Calculated properties

In2SnPb (I-4m2), -1% uniaxial strain along [010] by DFT-PBEsol -> average volume per atom 27.1 A^3/atom
Cd1 Cs2 F6 K1 (C2/m, no. 12) by DFT-HSE06 -> average volume per atom 20.7 A^3/atom
Nb5Ru (P4/mmm), +1.6% uniaxial strain along [100] by DFT-HSE06 -> near-Fermi-level density of states (DOS, window half-width ≈ 0.2 eV) 0.653 states/eV per atom, strain energy per atom 1.355 meV atom⁻¹, uniaxial stress (+ tensile, − compressive) 1.360 GPa
WAlO4 (C2/m), +2% biaxial strain in the (001) plane, other dimensions held by DD-r2SCANH -> computed minimum direct band gap 2.852 eV
I1 O4 Sc2 Tm1 (P4/mmm, no. 123) by DFT-PBEsol -> magnetization M 0.25 μB/atom
Ge1 Ni1 Zr2 (P21/m, no. 11) by DFT-HSE06 -> near-Fermi-level density of states (DOS, window half-width ≈ 0.2 eV) 0.640 states/eV per atom
Zn2CdHgS3Se (Pm), +2.4% biaxial strain in the (001) plane by DFT-PBEsol -> average volume per atom 23.3 A^3/atom
Ga5 N3 P2 (R-3m, no. 166) by optPBE-vdW -> formation energy 0.12 eV atom⁻¹
Ba1 Ga4 O8 Sr1 (P-31m, no. 162) by DFT-PBEsol -> electron band mass 0.34 m_0
C1 Ge5 Si6 (C2, no. 5) by optB86b-vdW (remark: doubtful: it includes the strain energy of another functional's geometry) -> formation energy 0.12 eV atom⁻¹
Au2 Ir1 Ru1 (I-4m2, no. 119) by OFR2 -> formation energy 0.41 eV atom⁻¹
O1 P1 Y1 Zn1 (R-3m, no. 166) by r2SCAN-L (remark: doubtful: it includes the strain energy of another functional's geometry) -> formation energy -2.03 eV atom⁻¹